Calculated properties

Q: What does HSE06@PBE give for the (100) surface plane of ordered Hf0.5Zr0.5S2 (space group I-4m2, no. 119) (slab thickness = 5.1 Å)?
A: The CBM depth below vacuum is 4.48 eV.